1. AlLiCl₄ (P2₁/c): r²SCAN + SOC valence spin splitting 0.00 meV, valence spin splitting coefficient α 0.00 eV Å, conduction spin splitting 0.00 meV, conduction spin splitting coefficient α 0.00 eV Å
2. CoAcH₆ (R3̄m): r²SCAN + SOC valence spin splitting 0.00 meV, valence spin splitting coefficient α 0.00 eV Å, conduction spin splitting 0.00 meV, conduction spin splitting coefficient α 0.00 eV Å